Calculated properties

Task: estimate the r²SCAN molecular dynamics result for one impact of a neutral 50 eV Ar atom on single-silanol α-cristobalite SiO2(101) (4.9 nm⁻²) dosed with 2.5 nm⁻² HF (incident along the surface normal, aim point 0.1 Å from the topmost Si, trajectory 0.65 Å from F (0.4 Å above the top) and 0.10 Å from Si (1.1 Å below the top), T = 0 K) (remark: not checked against measurements; the total energy wasn't well conserved; one trajectory, not a mean).
Answer: kinetic energy of the reflected argon atom 3.00 eV, fraction of incident energy retained by the reflected Ar 6.0 %, rotational and vibrational kinetic energy of the H2O (loose before the impact) ejected from the front (as it comes clear) 0.02 eV, energy along the normal that the H2O (loose before the impact) ejected from the front lacks to escape 0.11 eV and lateral kinetic energy of the H2O (loose before the impact) ejected from the front (as it comes clear) 0.08 eV

Q: What does DD-PBE0 + transition-state theory with r²SCAN prefactors give for an O vacancy in amorphous In-Ga-Zn oxide (In:Ga:Zn = 2:1:1) (171-atom sample no. 2) (remark: a learned potential made the glass; not checked against measurements; corrected for the glass's own relaxation)?
A: The defect diffusivity at 100 °C in charge state +2, as log10(D in cm²/s) is -17.3, the defect diffusivity at 200 °C in charge state +2, as log10(D in cm²/s) is -13.7 and the defect diffusivity at 300 °C in charge state +2, as log10(D in cm²/s) is -11.4.

Q: What does ωB97X-D3(BJ) give for the gas-phase ligand exchange Ta(N(CH3)2)5 + BH3 → TaH(N(CH3)2)4 + BH2N(CH3)2?
A: The TS entropy at 298 K and 1 bar relative to separated reactants (singlet pathway, step 2 of 2) is -156.4 J/(mol K) and the ΔE_ZPE (separated reactants → transition state of singlet step 2 of 2) is 15.6 kJ/mol.

Q: What does ωB97X-D3(BJ) give for gaseous ScEt2(OH)⁻ (doublet, rearranged, anion of: diethyl(hydroxo)scandium)?
A: The Hirshfeld atomic charge of Sc is 0.14 e and the Hirshfeld spin density on Sc is 0.89.

Q: What does DFT (r2SCAN) give for an In atom (bonded to 5 O; to 6 O without the defect; 2.74 Å from the defect) at an O vacancy (charge +2; the missing O was bonded to 2 In and 2 Zn; nearest metals Zn at 2.4 Å, In at 2.6 Å, Zn at 2.6 Å, In at 2.7 Å and In at 3.3 Å) in amorphous InGaZnO_x (In/Ga/Zn molar ratio 5/1/3) (remark: such values missed their lab check, which had only other elements; a learned potential made the glass; includes a lasting rearrangement of the glass)?
A: The C_Q(¹¹⁵In) is -309 MHz and the η_Q is 0.60.

Task: estimate the r²SCAN+rVV10//rev-vdW-DF2 result for Hf(CH3O)(MeCp)(CH3) adsorbed on Si-terminated HfSi(210) (axes b < c < a) (remark: the same calculation in rev-vdW-DF2 missed its lab check).
Answer: ΔE_f [Hf(s), CH4(g), H2O(g), H2(g) reference] 3.94 eV

Task: estimate the r²SCAN-D4/SMD//B3LYP-D4 result for the ring-opening reaction between aqueous H2F3⁻ and the strained-SiO2 model compound Si(OH)2O(SiH2O)2 via Si–O scission at Si(OH)2-O (3 added explicit waters, c(etchant) = 1 mol/L, along the associative path) (remark: this method missed its lab check).
Answer: Gibbs free energy of activation ΔG‡ at 25 °C for the greatest climb from the reactants or any previously reached minimum 40.8 kJ/mol and log₁₀(k_TST/s⁻¹) per bond (25 °C, [etchant] = 1 M) 5.6

Task: estimate the DFT (r2SCAN) result for Al(Ga)–N(i) in GaN (charge +1, Cs symmetry, local vibrational mode: the 5th highest of 6, in a phonon gap) (remark: its lab check passed, but had no case like this).
Answer: harmonic frequency ω 397 1/cm and ν̃_harm (¹⁴N → ¹⁵N at the defect's N) 396 1/cm

Q: What does harmonic transition-state theory on optB88-vdW//rev-vdW-DF2 give for hydrogen loss from adsorbed CH3CH(CH3)O (CH3CH(CH3)O* → CH3C(CH3)O* + H*) on the Si/Ti-terminated C54-TiSi2(131) slab with bulk axes a < b < c (remark: the same calculation in rev-vdW-DF2 missed its lab check on barriers)?
A: The lg(k_fwd/s⁻¹) at 200 °C is 2.5, the lg(k_fwd/s⁻¹) at 300 °C is 4.3, the lg(k_fwd/s⁻¹) at 400 °C is 5.6 and the log10 of the backward rate constant in site⁻¹ s⁻¹ at 300 °C and unit coverages is 8.1.

Task: estimate the HSE06-D3(BJ)//r²SCAN+rVV10 result for the etch step (*Ge)(*Si)Ge(OH)2 + H2O(g) → (*Si)Ge(OH)3 + *GeH (H2O breaking the Ge-Ge back bond; once the site has reacted with 1 H2O) on dimerized Si0.5Ge0.5(100)-(2×1) with all dimer atoms singly capped by hydrogen (reactive Ge, pre-reaction bond lengths O 1.79, O 1.80, Si 2.40, Ge 2.44 Å, 2.44 Å bond broken, 1.22 nm² supercell) (remark: not checked against measurements; one random arrangement of the alloy).
Answer: adsorption energy E_ads before reaction (negative = exothermic) -0.47 eV and E(product) − E(separated reactants) 0.38 eV

Q: What does PBEsol ΔSCF on r²SCAN+rVV10 geometries give for an F atom (bonded to 4 Hf of the surface) of reacted NF3 (split into NO (with O from the slab, with no bond to the surface) and 3 × F (on Hf)) on a-HfO2 (6.7 F/nm²) (areal coverage of 0.84 per square nanometer) (remark: not checked against measurements; one small patch, and a learned potential made the glass; the surface is metastable, as it has a lower form; other products may be lower)?
A: The F 1s binding energy shift relative to F bonded to N in gas-phase NF3 is -3.59 eV.

Task: estimate the r²SCAN+rVV10 result for the reaction B-N-H* + AlMe3 → B-N-AlMe2* + CH4 (next cycle's ligand exchange; following N-H* + BCl3 → N-BCl2* + HCl and then N-BCl2* + NH3 → N-BCl(NH2)* + HCl and then N-BCl(NH2)* + NH3 → N-B(NH2)2* + HCl; the grafted B is bonded to one NH of the surface) on (0001)-oriented beta-Si3N4 with surface concentrations of 6.0 NH2/nm2 and 6.0 NH/nm2 (simulation cell of area 1.50 nm²) (remark: charges from the smooth valence density).
Answer: Bader charge on the reacting N atom in the transition state -1.82 e, Bader charge on the reacting H atom in the transition state 0.34 e, Bader charge on the reacting Al atom in the transition state 2.32 e and Bader charge on the reacting C atom in the transition state -0.50 e

Q: What does DFT (r2SCAN) give for cleavage fracture on (0001) planes in NTa in #189 (ε polymorph, split-plane cleavage (one layer's atoms shared across the two surfaces), one face N-terminated, the other exposing Ta and N) (remark: not checked against measurements; r2SCAN probably overstates the clean faces' magnetism)?
A: The ideal work of separation to form two surfaces relaxed with (1×1) periodicity is 6.69 J/m^2.

Q: What does LAK on r²SCAN geometries give for an In atom (with a share of the trapped electrons; neighbours O at 2.13, 2.27, 2.28, 2.34 and 2.43 Å; nearest metal In at 2.88 Å; 1.66 Å from the defect) at an O vacancy (charge 0; the missing O was bonded to 3 In; nearest metals In at 1.3 Å, In at 1.7 Å, In at 3.4 Å, Zn at 3.5 Å and In at 3.5 Å) in amorphous In-Zn-O with In:Zn = 2:1 (remark: such values missed their lab check, which had only other elements; a learned potential made the glass; the structure isn't a minimum in HSE06; it may ionize in a larger cell; includes a lasting rearrangement of the glass)?
A: The C_Q(¹¹⁵In) is -107 MHz and the η_Q is 0.61.

Q: What does DD-PBE0 on HSE06 geometries give for Cr(Al) in AlN (charge +2, spin 1/2, about Cs symmetry, nucleus: Cr with 4 N at 1.79 to 1.81 Å, part of the defect and with the most spin) (remark: transition-metal guests' couplings missed their lab check; the orbital term is left out, and may be large)?
A: The A_iso(⁵³Cr) is 19.0 MHz and the ⁵³Cr dipolar hyperfine coupling A_dip (A∥ = A_iso + 2A_dip) is 24.9 MHz.

Q: What does PBEsol on HSE06 geometries give for an O vacancy with 2 N in place of 2 O beside it (charge 0; 0.2 Å into the amorphous InGa3Zn2O8 from the interface; nearest its centre are N at 1.2 Å, Ga at 1.2 Å and Hf at 1.8 Å) in a stack of amorphous HfO2 on amorphous InGa3Zn2O8 (remark: atoms' shifts narrowly missed their lab check; one small model of the interface; includes a wider rearrangement of the stack; atoms move off their sites)?
A: The defect-induced initial-state Ga 2p core-level shift for one atom 1.2 Å from the defect center is 0.04 eV, the defect-induced initial-state Hf 4f core-level shift for one atom 1.8 Å from the defect center is -0.54 eV, the defect-induced initial-state Zn 2p core-level shift for one atom 2.4 Å from the defect center is 0.48 eV, the defect-induced O 1s BE shift without final-state effects (one atom 2.7 Å from the defect center, lower signed value of the 2 site types there) is -0.16 eV, the initial-state O 1s BE shift due to the defect for the atom with the higher of 2 distinct values 2.7 Å from its center is 0.57 eV and the defect-induced initial-state O 1s core-level shift for one atom 2.8 Å from the defect center is -0.37 eV.

Task: estimate the rev-vdW-DF2 result for CHOH adsorbed on Rh(111) precovered with 1.3 (Cp) per nm² (1.57 nm² cell) (remark: this method missed its lab check on clean surfaces).
Answer: formation energy relative to CH4(g), H2O(g) and H2(g) 1.21 eV

Q: What does DD-PBE0 on HSE06 geometries give for F(O)–Ta(Hf) in HfO4Zr in #7 (polar orthorhombic phase, Hf and Zr in alternate (001) planes, charge -1, spin 1/2, on the O site with 2 Hf and 2 Zr at a mean 2.19 Å, about C1 symmetry, nucleus: Zr with 6 O at 1.99 to 2.29 Å and 1 F at 2.33 Å, 3.88 Å from the atom with the most spin) (remark: hardly checked against measurements for such a metal; this charge is never the stable one; the isotropic part is numerically unsure by about 3 MHz; the isotropic part lacks core polarization)?
A: The isotropic component of the ⁹¹Zr hyperfine tensor is -7.65 MHz.

Task: estimate the BEEF-vdW on rev-vdW-DF2 geometries result for an ordered monolayer of the amine C4H11N (R-NH2 → RNH2*, R = butyl) on uncoated beta-Ga2O3(010) (packing density 4.37 molecules/nm², 3 per supercell) (remark: not checked against measurements; the uncoated surface has a lower, rebuilt form; includes a rearrangement of the surface).
Answer: ΔE_rxn per molecule (vs uncoated surface + gas, negative if favourable) -1.48 eV

Q: What does CCSD(T)//ωB97X-D3(BJ) give for the reaction of GaF3 with HBr to form GaBrF2 and HF in the gas phase?
A: The enthalpy change of the reaction at 298 K is -45.4 kJ/mol.

Task: estimate the DD-PBE0 on HSE06 geometries result for Ti(Ge) in hexagonal GeO2 (charge +1, spin 1/2, about C1 symmetry, nucleus: Ti with 4 O at 1.76 to 1.99 Å, part of the defect, 1.99 Å from the atom with the most spin) (remark: transition-metal guests' couplings missed their lab check; a lower, rearranged state exists; the orbital term is left out, and may be large).
Answer: A_dip(⁴⁷Ti) (A∥ = A_iso + 2A_dip) -0.14 MHz

Task: estimate the hybrid DFT (HSE06) result for an adatom of Mn on free-standing monolayer 2H-MoS2 (remark: such sites, shapes and spins missed their lab check).
Answer: h_Mn above the outer atomic plane (q = +1) 1.85 Å, atomic charge of Mn by Bader partitioning, total charge +1 0.87 e, nearest-neighbor distance of the Mn atom (to S) in the 0 charge state 2.60 Å, h_Mn above the outer atomic plane (q = 0) 1.83 Å and atomic charge of Mn by Bader partitioning, total charge 0 0.77 e

Task: estimate the hybrid DFT (HSE06) result for Se(Sb) in Al4AsSb3 in #215 (chemically ordered alloy, elemental reservoirs (Δμ_i = 0 for all species)) (remark: not checked against measurements).
Answer: midgap formation energy -0.71 eV, most stable charge state with the Fermi level at midgap 1 e and formation energy E_f of the defect with charge +1 for a Fermi level at the top of the valence band -1.42 eV

Q: What does PBEsol on HSE06 geometries give for F on O's site next to interstitial F in monoclinic ZrO2 in P21/c (charge -1, spin 1/2, on the O site with 3 Zr at a mean 2.09 Å, about C1 symmetry, nucleus: Zr with 7 O at 2.05 to 2.21 Å, 4.08 Å from the atom with the most spin)?
A: The net spin within the atom's Voronoi cell is 0.014 electrons.

Q: What does harmonic transition-state theory on rev-vdW-DF2 give for the elementary step Al(CH3)3Br* → Al(CH3)2Br* + CH3* on the Al-terminated D0₂₃-ZrAl3(110) slab (remark: this method missed its lab check on barriers; further bonds break past the saddle)?
A: The lg(k_fwd/s⁻¹) at 200 °C is 8.3, the lg(k_fwd/s⁻¹) at 300 °C is 9.0, the lg(k_fwd/s⁻¹) at 400 °C is 9.4 and the log10 of the backward rate constant in site⁻¹ s⁻¹ at 300 °C and unit coverages is 4.5.

Task: estimate the r²SCAN+rVV10 result for the reaction Si-C + HBr → Si-Br + H-C of one molecule with one Si-C bond in amorphous SiOC (9 at.% C, no H, modeled as Si42C10O64) (at one 1.97 Å Si–C bond selected for a low transition-state energy, attacked Si coordinated by 2 O and 2 C, leaving C by 4 Si at 84°, 104° and 129° to that bond) (remark: the glass is a bond-switching model).
Answer: zero-point energy correction to the pre-reaction complex energy (relative to the free gas and the empty glass) 0.05 eV, zero-point vibrational energy (ZPVE) correction to the saddle-point energy relative to the free molecule and the gas-free glass 0.00 eV and ZPE(products) − ZPE(free reactant molecule) − ZPE(empty glass) 0.15 eV

Q: What does PBEsol ΔSCF on r²SCAN+rVV10 geometries give for a Co atom (bonded to 5 C, and to Mo of the surface) of intact adsorbed dicobalt hexacarbonyl tert-butylacetylene on bare Mo(110) surface (areal coverage of 0.65 per square nanometer) (remark: its lab check passed, but had no case like this; partly dissociated, with a bond stretched by over 18%; its calibration, in a metal, may not carry over; less sure for a transition metal in a compound)?
A: The E_B(Co 2p3/2) (E_F = 0, calibrated to one experimental line) is 779.32 eV.

Q: What does HSE06 on r²SCAN+rVV10 geometries give for (Be, Hf) co-doped layered hexagonal AlN with 25% Be and 25% Hf on the cation sites, layers held flat (no applied stress, one SQS realization with cell contents Al24Be12Hf12N48) (remark: not checked against measurements)?
A: The VBM relative to wurtzite, aligned at the anions is 1.52 eV and the conduction band minimum relative to that of the wurtzite phase, anion-aligned is -0.36 eV.

Task: estimate the r²SCAN with a full core hole result for an O atom (of a hydroxyl; neighbours Ga at 1.85 Å (which has 4 O), Zn at 2.01 Å (5 O); H at 0.966 Å; 0.97 Å from the defect) at interstitial H (charge +1; as a hydroxyl; nearest metals Ga at 2.5 Å, Zn at 2.6 Å, Ga at 2.8 Å, Ga at 3.4 Å and Zn at 3.5 Å) in amorphous Ga-Zn-O with Ga:Zn = 5:1 (remark: such values missed their lab check; a learned potential made the glass; includes a lasting rearrangement of the glass).
Answer: E_onset(with defect) − E_onset(without defect) for the same atom's O K-edge absorption 2.04 eV and shift in the center of gravity of the O K-edge absorption relative to the same atom without the defect 0.93 eV

Task: estimate the optB86b-vdW result for monolayer WS2 on a polar monolayer of CuGaP2Se6 (2×2 on 1×1 cells, the polar layer strained to fit, as the polar layer's dipole switches from away from WS2 to toward it) (remark: not checked against measurements; sensitive to the choice of valence shells).
Answer: ΔE/A -1.61 meV/Å^2

Q: What does ωB97X-D3(BJ) give for the reaction of B(CH3)(OH)2 with H2O to form B(OH)3 and CH4 in the gas phase?
A: The reacting B-C bond length in reactant 1 is 1.58 Å, the MBO of the reacting B–C bond in reactant 1 is 1.19, the Hirshfeld charge of B in the first reactant is 0.26 e, the H–O interatomic distance for the bond undergoing reaction in the second reactant is 0.96 Å and the MBO of the reacting H–O bond in reactant 2 is 1.00.

Task: estimate the CCSD(T)//ωB97X-D3(BJ) result for the gas-phase dissociative ionization e⁻ + Te(NH2)(NHtBu) → Te(NH2) + NHtBu⁺ (rearranged) + 2 e⁻ (remark: not checked against measurements).
Answer: minimum energy thermochemically required for the reaction at 0 K 7.24 eV